Simulation summary

Q: What does r²SCAN+rVV10 give for C8H4O4Zn (P2_1/c, monoclinic)?
A: The enthalpy of formation is -0.5 eV atom⁻¹.

Task: estimate the r²SCAN result for Y2Zn3Ge (Pmm2, orthorhombic).
Answer: enthalpy of formation -0.6 eV atom⁻¹

Q: What does r²SCAN give for Ba4MnN4 (P-1, triclinic)?
A: The enthalpy of formation is -0.7 eV atom⁻¹.

Q: What does r²SCAN+rVV10 give for K3Ce2ErS6 (C2/m)?
A: The enthalpy of formation is -2.2 eV atom⁻¹.